Calculated properties

When interstitial H near the interface of amorphous HfO2 on amorphous InGaZnO4 (5.8 Å into the amorphous InGaZnO4 from interface 1, bonded to 1 O at charge +1, bonded to 1 Ga + 1 In + 1 Zn at charge -1) is calculated with HSE06 hybrid DFT (remark: one site in one model; one charge is only metastable; the glass itself may hold the carrier; this method missed its lab check), the transition level above valence band of amorphous InGaZnO4 (+1/-1) is 3.42 eV, the transition level below conduction band of amorphous InGaZnO4 (+1/-1) is -0.79 eV, the transition level above valence band of amorphous HfO2 (+1/-1) is 3.18 eV and the transition level below conduction band of amorphous HfO2 (+1/-1) is 2.38 eV. When the aqueous cleavage of the Hf-O bond of Hf(OH)3-OHf(OH)3 (a cluster model of HfO2) by acid hydrolysis with H3O⁺ (no further explicit waters, etchant at 1 mol/L, hydrolysis) is calculated with PBE0-D3(BJ)/SMD//B3LYP-D4 (remark: this method missed its lab check; the metal has fewer neighbors than in many solids, so may react far more easily than its film; the metal may hold too few waters; with so few waters the separated reactants lie too high, so the etchant seems too reactive; ωB97M-V's barriers on metals are below measured ones; forms with a further bridge, which can be much lower, were left out), the Gibbs energy barrier at 25 °C (largest rise from the reactants or any minimum reached first) is 59.7 kJ/mol and the log10 of the Eyring rate per bond in s⁻¹ (25 °C, 1 mol/L of etchant) is 2.3. When the gas-phase dissociation MoCp2Br2⁺ → MoCpBr2 + Cp⁺ is calculated with ωB97M-V//ωB97X-D3(BJ) (remark: not checked against measurements), the dissociation energy at 0 K is 4.28 eV. When palladium on the gallium site (Pd_Ga) in GaAs (gallium arsenide) (charge -1, no free-carrier scattering, 1e20 defects/cm³) is calculated with HSE06 (partly with r2SCAN force constants) + T-matrix and Boltzmann transport (remark: the same calculation in r2SCAN missed its lab check on dopants that give free carriers; rough, as its electronic state depends on the k-points; rough, as an atom is too loosely held to be harmonic; the force constants are rough), the mean phonon-defect scattering rate from the mass change alone (0.5 THz) is 0.0030 ns⁻¹, the mean phonon-defect scattering rate from the mass change alone (1 THz) is 0.064 ns⁻¹, the mean phonon-defect scattering rate from the mass change alone (1.5 THz) is 0.61 ns⁻¹, the mean phonon-defect scattering rate from the mass change alone (2 THz) is 6.4 ns⁻¹, the mean phonon-defect scattering rate from the mass change alone (3 THz) is 7.1 ns⁻¹ and the mean phonon-defect scattering rate from the mass change alone (4 THz) is 1.3 ns⁻¹.